DFT (r2SCAN) gives ScCu4Ga3O8 (space group #10) a computed widest gap near the Fermi level of 1.422 eV and a computed gap between filled and empty levels of 1.422 eV. DFT (PBEsol) gives TiSiGe (space group Fdd2) a volume of 15 Å³/atom. hybrid DFT (HSE06) gives Bi_As in Be2SnSiAs4 (space group #82) (12.5% Bi-doped) a lattice constant a of 5.548 Å, a lattice constant c of 11.11 Å, a mean distance from the doped site to its 4 nearest neighbours of 2.580 Å and a change in volume per atom of 4.522 %. vdW-DF-cx gives a Ga5AlN3As3(10-10) slab (space group #157) (5.3 Å thick film) (remark: doubtful: it includes the strain energy of another functional's geometry) a surface energy of 0.4 J/m2.